Simulation summary

- Sc2Co3Ga (R-3m, No. 166): MACE-MPA-0 (machine-learned potential) second-order elastic constant C44 35.66 GPa, Poisson's ratio (Hill) 0.337, aggregate compressional wave velocity VP 5.310 km s⁻¹, transverse wave speed cT in a polycrystalline solid 2.631 km s⁻¹, elastic Debye temperature θD 362.9 K
- Mn3Fe7Ni2Pd2 (P4mm, No. 99): PBEsol (remark: doubtful: the cells may be in different spin or electronic states, so their differences needn't come from the stated change) net magnetization 0.87 μB per atom
- TmBi2O4Cl (P4/mmm): LDA+U largest single-site spin moment (m_max) 1.946 μ_B
- CaAsP2 (P-1, No. 2): TASK (remark: doubtful) conduction-band effective mass 0.31 m_e